DFT results

Q: What does r2SCAN give for LiPtSb (#194)?
A: The cell volume per atom is 17.7 Å^3/atom.

Task: estimate the r2SCAN result for Sc<sub>2</sub>Al<sub>4</sub>WO<sub>12</sub> (#148).
Answer: cell volume per atom 9.8 Å^3/atom

Task: estimate the isotropic Eliashberg theory in PBEsol result for Li<sub>2</sub>ScTiB<sub>6</sub> (#187).
Answer: T<sub>c</sub> (isotropic Migdal–Eliashberg) 0.6 K

Q: What does r²SCAN+U give for Cu<sub>2</sub>MgTiO<sub>4</sub> (#10)?
A: The density is 4.81 g cm⁻³ and the energy relative to competing phases is 18 meV/atom.

Task: estimate the r²SCAN+U result for CuZnVO<sub>4</sub> (#146).
Answer: bulk modulus B 106 GPa

Q: What does r2SCAN give for Sc<sub>4</sub>S<sub>3</sub>Cl<sub>2</sub> (#166)?
A: The shear modulus μ is 17 GPa and the Young's modulus E is 43 GPa.

Task: estimate the r2SCAN result for potassium niobate (KNbO<sub>3</sub>) (#9).
Answer: r2SCAN high-frequency relative permittivity 4.35
Measurements on KNbO3 (Amm2) find an electronic permittivity of 4.69.

Task: estimate the r2SCAN result for the (210) surface of orthorhombic PtSi (Pnma).
Answer: surface energy σ 1.32 J m-2

Q: What does r²SCAN+rVV10 give for InGeTe2 (R-3m)?
A: The shear modulus μ is 23 GPa and the Young's modulus E is 60 GPa.

Task: estimate the r²SCAN+rVV10 result for Na2ZnSiS4 (Pc).
Answer: pressure coefficient of the mean refractive index 38.19 10⁻³ per GPa, maximum stress-optic constant C 41.3 per TPa, largest longitudinal-mode acousto-optic figure of merit 15.14 10⁻¹⁵ s³/kg and maximum n⁷p²/(ρv) for Brillouin scattering 427.8 10⁻⁹ m² s/kg

Task: estimate the r²SCAN+rVV10 result for vanadium(V) oxide (V<sub>2</sub>O<sub>5</sub>) (#12).
Answer: heat of formation -2.46 eV per atom
When V2O5 (Pmmn) is measured, the formation enthalpy is -373 kcal/mol, or -2.31 eV/atom (298 K).

Q: What does r2SCAN give for KVCl<sub>6</sub> (#15)?
A: The r2SCAN high-frequency relative permittivity is 5.88.

Q: What does a learned potential, on a structure that the potential relaxed and DFT didn't give for Zr<sub>3</sub>Ru<sub>2</sub>CuIn<sub>3</sub> (#189)?
A: The MLIP-relaxed volume (no DFT relaxation) is 18.30 Å^3/atom, the formation energy from a machine-learning potential on its own relaxed structure without DFT relaxation is -0.440 eV per atom and the MLIP energy above competing phases (MLIP-relaxed structure, no DFT relaxation) is 33 meV/atom.

Task: estimate the r2SCAN result for Y<sub>4</sub>CdMo<sub>3</sub>O<sub>16</sub> (#13).
Answer: heat of formation -2.88 eV per atom

Task: estimate the r2SCAN result for YInN2 (P3m1).
Answer: cell volume per atom 15.3 Å^3/atom

Task: estimate the r²SCAN+rVV10 result for cubic perovskite strontium metasilicate.
Answer: density 5.59 g cm⁻³, energy relative to competing phases 232 meV/atom and cohesive energy 6.12 eV per atom
When SrSiO3 (monoclinic, C2/c) is measured, the density is 3.65 g/cm³.

Q: What does a photodiode's simulation (drift-diffusion, with HSE06's gap and AMSET on r²SCAN's bands) give for PtSiS3 (C2/m) (wavelength: 355, thickness: 2000, diameter: 50, bias: 3, gap: HSE06, bands: semilocal)?
A: The photodiode 3 dB bandwidth is 8.05 GHz, the photodiode quantum efficiency (QE) at 355 nm is 100 %, the efficiency-bandwidth product is 8.05 GHz and the saturation current density J<sub>sat</sub> is 315.0 A/cm².

Task: estimate the r²SCAN+rVV10 result for the (100) face of Cs<sub>2</sub>PbTe<sub>4</sub> (#62).
Answer: surface energy σ 0.23 J m-2

Task: estimate the r2SCAN result for BaMgSn2O6 (C2/m).
Answer: bulk modulus B 87 GPa

Q: What does AMSET without the carriers' screening of phonons (r²SCAN's bands fitted to HSE06's, with spin-orbit coupling) give for cadmium diarsenide (CdAs<sub>2</sub>) (#33) (temperature: 900, bands: hse06, carriers: electrons, doping: 19)?
A: The 1/τ<sub>POP</sub> (electrons, pure crystal, 900 K) is 67.8 per ps and the S (AMSET, n<sub>e</sub> = 10¹⁹ cm⁻³, T = 900 K) is -390 μV/K.

Task: estimate the r²SCAN+rVV10 result for the (001) face of KTiAs (#129).
Answer: surface energy σ 0.15 J m-2

Task: estimate the r2SCAN result for the (010) surface of ZnBe2N2 (Cmc21).
Answer: surface energy σ 1.20 J m-2

Q: What does r²SCAN+rVV10 give for LuSbPo<sub>3</sub> (#62)?
A: The bulk modulus B is 25 GPa.

Q: What does r²SCAN, from the optical spectrum give for Li<sub>4</sub>PdAu<sub>3</sub> (#229)?
A: The intraband plasma frequency is 6.80 eV.

Q: What does r2SCAN give for Au<sub>2</sub>InSb (#187)?
A: The net magnetization is 0.00 μB per atom.

Task: estimate the r2SCAN result for the (100) face of CaSb<sub>2</sub>O<sub>4</sub> (#12).
Answer: VBM depth below vacuum 5.26 eV

Q: What does r²SCAN+U give for NiMn(BO3)2 (R-3) (temperature: 300)?
A: The four-phonon contribution to the total scattering rate of heat-carrying phonons at room temperature (BTE, r2SCAN+U) is 3.3 % and the thermal-conductivity-weighted median phonon mean free path Λ<sub>50</sub> at room temperature (Boltzmann transport, r2SCAN with Hubbard U) is 60.5 nm.

Q: What does r²SCAN, from the Fermi surface give for Hf<sub>2</sub>Zr<sub>3</sub>C<sub>3</sub> (#194)?
A: The average plasma frequency is 2.55 eV.

Q: What does r²SCAN+rVV10 give for Bi<sub>2</sub>Sb (#51)?
A: The cell volume per atom is 33.7 Å^3/atom.

Q: What does r2SCAN give for IrSi3As3 (P21)?
A: The net magnetization is 0.00 μB per atom.

Q: What does r²SCAN+rVV10 give for the (101) face of Gd<sub>2</sub>FeIrB<sub>4</sub> (#11)?
A: The workfunction is 2.77 eV.

Q: What does r²SCAN+rVV10 give for AlGe<sub>3</sub>O<sub>8</sub> (#65)?
A: The density is 5.58 g cm⁻³, the energy relative to competing phases is 78 meV/atom, the cohesive energy is 5.26 eV per atom and the DOS at E<sub>F</sub> is 0.31 per eV per atom.